Simulation summary

| Crystal | Space group | System | Method | Remark | net spin moment [μB/atom] |
|---|---|---|---|---|---|
| Co2RhCdC | P4/mmm | - | PBEsol | - | 0.21 |
| Ni3FeS4 | P-43m | +3% biaxial strain in the (001) plane, other dimensions held | LDA | - | 0.09 |
| CsCl-type AlFe | - | -2% uniaxial strain along [110] | PBEsol | - | 0.34 |
| Fe2La2O3S2 | I4/mmm | spins alternating (101) planes | MVS | - | 0.00 |
| LiPd2Mn | Fm-3m | - | LDA | - | 1.11 |
| TaFeBa2O6 | P4/mmm | +1.6% biaxial strain in the (001) plane | r2SCAN+SOC | not the ground state | 0.49 |
| MnN | I4/mmm | -1% biaxial strain in the (001) plane | PBEsol | - | 0.00 |
| Ga8RuU2 | P4/mmm | +0.8% uniaxial strain along [001] | r2SCAN | not the ground state; doubtful | 0.45 |
| Ni4PtCoFe6 | Amm2 | - | PBEsol | - | 1.66 |
| FeMnGe | Pmmn | +1.6% biaxial strain in the (001) plane | SCAN+rVV10 | - | 1.76 |
| CuLaF6 | R-3m | - | r2SCAN | - | 0.25 |
| SnCr2MnO6 | R3 | - | BEEF-vdW | - | 0.10 |